First-principles data

| Compound | Space group | System | experiment | Method | Remark | Result |
|---|---|---|---|---|---|---|
| tetragonal Co-Ni-Al compound CoNiAl2 | P4/mmm, #123 | ruthenium on the cobalt site (Ru_Co), 1 out of 8 | - | DFT-PBEsol | - | cell length a 2.850 Å; cell length c 5.729 Å; mean dopant–neighbour distance over the 8 closest atoms 2.496 Å; relative change in mean atomic volume 1.137 % |
| rhombohedral HgGeO3 | R32, #155 | nitrogen on the oxygen site (N_O) (2-fold site), 1 out of 18 | - | DFT-PBE | - | cell length a 5.640 Å; cell length c 13.70 Å; mean dopant–neighbour distance over the 2 closest atoms 2.006 Å; relative change in mean atomic volume -0.033 % |
| trigonal Ge2Sn(11-20) slab | P-3m1, #164 | 8.6 Å slab, dangling bonds saturated with H | - | DFT-PBE | - | E_vac − E_CBM 3.94 eV |
| hexagonal silicon carbide(10-10) slab | P6_3/mmc, #194 | 12.4 Å thick layer | SiC (6H, P63mc): work function 4.7 eV (300 K, n-type) | DFT-PBEsol | - | work function 5.95 eV |
| orthorhombic tantalum digermanide(001) slab | Fddd, #70 | 6.7 Å thick layer | - | DFT-PBE | - | electronic DOS in a window of about ±0.2 eV centered on the Fermi energy 0.948 states/eV per atom |
| titanium nitride | - | - | formation enthalpy -338 kJ/mol (cubic, 298 K) | PET-OMat-S (machine-learned potential) | - | ΔH_f -1.78 eV atom⁻¹ |
| monoclinic SnSSe | Cm, #8 | two-dimensional (2D) nanosheet, 1 monolayer | - | DFT-HSE06 | doubtful | E_vac − E_CBM 4.99 eV |
| monoclinic Au-Cd compound Au3Cd2(001) slab | C2/m, #12 | 9.5 Å thick layer | - | PW91 | - | surface energy σ 1.02 J m⁻² |